[HSE] O3-NaCoO2 (R-3m), +2.4% uniaxial strain along [1-100], other dimensions held: calculated direct gap Eg,dir = 4.181 eV
[GFN1-xTB (tight binding)] B5 In1 N6 (P-62m, No. 189), under 6 GPa pressure: electron band mass = 0.32 m_e
[GGA-PBE] Bi1 Na1 S1 Te1 (Pmm2, No. 25): volume per atom = 28.6 A^3/atom
[r2SCAN+rVV10] C2 Ge2 Pb1 Si3 (P3m1, No. 156) (remark: doubtful: it includes the strain energy of another functional's geometry): enthalpy of formation = 0.23 eV atom⁻¹
[GGA-PBEsol] HfTi2N3 (C2/m): min. Ti–1NN distance = 2.053 Å, largest Ti–ligand distance in the first coordination shell = 2.224 Å
[GGA-PBEsol] HfZrTiN3 (P3m1) (remark: doubtful: it includes the strain energy of another functional's geometry): enthalpy of formation = -1.93 eV atom⁻¹
[HSE06@PBE] Bi1 Li1 O6 W1 (Imma, No. 74), in the unit cell of LiSbWO6: calculated band gap = 3.17 eV
[PBE+D3(BJ)] ordered Ge0.25Si0.75O2 (C2, No. 5), uniaxial [010] strain of -2.4%: calculated band gap = 4.87 eV
[r2SCAN+D3(BJ)] Ga1 Te1, two-dimensional crystal: calculated direct gap Eg,dir = 2.397 eV
[optB88-vdW] Co1 Ru2 Sn1 (P4_2/mmc, No. 131): density of electronic states g(E) within roughly 0.4 eV on either side of the Fermi level = 1.345 states/eV per atom, degree of spin polarisation around EF = -27.67 %, maximum spin magnetic moment on a single atom = 1.811 μ_B
[GGA-PBEsol] Ba2ZrPbO6 (P4/mmm), -0.5% biaxial strain in the (110) plane: electron band mass = 0.29 m_e
[GGA-PBE] ordered In0.6Ga0.2Al0.2As (Cm, No. 8): avg. NN distance at the As site (4 neighbors) = 2.603 Å
[GFN1-xTB (tight binding)] In4SbP3 (P-43m): lowest optical phonon frequency at Γ (imaginary shown as negative) = 22.97 cm^-1
[GGA-PBEsol] Co3NiGeSi3 (R3), +1% biaxial strain in the (0001) plane: out-of-plane strain normal to (0001) = -0.766 %
[PET-OMat-S (machine-learned potential)] Al2 Ga6 N7 P1 (Cm, No. 8): enthalpy of formation = -0.61 eV atom⁻¹
[GGA-PBEsol] Te2 W1, two-dimensional crystal: mean 2D Young's modulus = 94.04 N/m